First-principles data

1. rhombohedral Ru₃Sc₃Pa (R3m): r²SCAN electrons per atom (filled shells, Pa 6d) 3.4, band centre from the Fermi level (filled shells, Pa 6d) -3.25 eV, electrons per atom (filled shells, Pa 5f) 1.8, band centre from the Fermi level (filled shells, Pa 5f) -2.32 eV, electrons per atom (filled shells, Sc 3d) 1.7, band centre from the Fermi level (filled shells, Sc 3d) -2.29 eV
2. BaLaMg2Rh (P4/mmm): r²SCAN mean Bader basin volume (Ba) 35.0 Å³, mean Bader basin volume (La) 30.1 Å³, mean Bader basin volume (Mg) 16.6 Å³, mean Bader basin volume (Rh) 54.2 Å³
3. cubic Rh₇Tb₄Sb₆ (Im3̄m): r²SCAN interband ε2 (3 eV) 12, interband ε2 (5 eV) 9.4
4. tetragonal LaSrGe₄ (I4̄m2): r²SCAN plasma frequency 3.55 eV, rms Fermi velocity 6.03 ×10⁵ m/s, resistivity times mean free path 25.1 ×10⁻¹⁶ Ω m², lowest plasma frequency 3.02 eV, highest plasma frequency 3.78 eV, resistivity times mean free path along best axis 23.5 ×10⁻¹⁶ Ω m²
5. GdOsIrSi2 (I-4m2): r²SCAN mean Bader charge (Gd) 1.68 e, mean Bader charge (Os) -1.50 e, mean Bader charge (Ir) -1.68 e, mean Bader charge (Si) 0.75 e
6. rhombohedral SrCs₂P₂O₆ (R3̄m): r²SCAN gap slope with pressure 71.2 meV/GPa, theoretical gap slope with log volume -4.37 eV, theoretical least direct gap slope with log volume -4.73 eV, hydrostatic bulk modulus 61.4 GPa
7. rhombohedral Zn₁₆CuHf₂ (R3m): r²SCAN electrons per atom (filled shells, Hf 5d) 3.9, band centre from the Fermi level (filled shells, Hf 5d) -2.15 eV, electrons per atom (filled shells, Cu 3d) 9.8, band centre from the Fermi level (filled shells, Cu 3d) -3.30 eV, electrons per atom (filled shells, Zn 3d) 10, band centre from the Fermi level (filled shells, Zn 3d) -8.00 eV
8. orthorhombic Ni₂Sc₃Ge₃ (Cmcm): r²SCAN field gradient Vzz (Ni) 2.38 ×10²¹ V/m², field gradient's asymmetry (Ni) 0.87, quadrupole coupling size (Ni) 9.30 MHz, highest NQR line (Ni) 5.20 MHz
9. tetragonal Rh₂MgCaGe₂ (P4mm): r²SCAN mean Bader basin volume (Ca) 14.1 Å³, mean Bader basin volume (Mg) 8.1 Å³, mean Bader basin volume (Rh) 19.2 Å³, mean Bader basin volume (Ge) 26.1 Å³
10. orthorhombic TcCa₂NaN₄ (Pmn2₁): r²SCAN hole mass (along a) 4.2 m_e, hole mass (along c) 5.6 m_e, hole mass (along b) 9.3 m_e
11. orthorhombic PtNiHf₂ (Amm2): r²SCAN colour CIELAB (L*) 77, colour CIELAB (a*) 3, colour CIELAB (b*) 1, colour CIELAB (C*) 3
12. monoclinic ZnIr₂Y₂ (C2/c): r²SCAN states at Fermi level with spin-orbit coupling 0.36 per eV per atom, cohesive energy with spin-orbit coupling 5.29 eV/atom